First-principles data

r2SCAN+rVV10 predicts that Ce-doped antipolar orthorhombic Pbca Hf0.5Zr0.5O2 with 6.25% of the cation sites occupied by Ce (εxx = εyy = -3% referred to the polar phase's (111) plane, this phase's own lowest-energy orientation, one SQS realization, Hf15Zr15Ce2O64) has a Ce effective coordination number of 6.7, an average length of bonds to Ce of 2.236 Å, a Hf effective coordination number of 6.8, an average length of bonds to Hf of 2.116 Å, a Zr effective coordination number of 6.8 and an average length of bonds to Zr of 2.128 Å. r2SCAN+rVV10 gives Ce-doped t-HfO2 (P42/nmc, 6.25% Ce on cation sites) (εxx = εyy = -2% referred to the polar phase's (111) plane, this phase's own lowest-energy orientation, one SQS realization, Hf30Ce2O64) (remark: the tetragonal cell is distorted, and is tetragonal only on average) a Ce effective coordination number of 7.0, an average length of bonds to Ce of 2.285 Å, a Hf effective coordination number of 6.3, an average length of bonds to Hf of 2.122 Å, an O effective coordination number of 3.2 and an average length of bonds to O of 2.132 Å.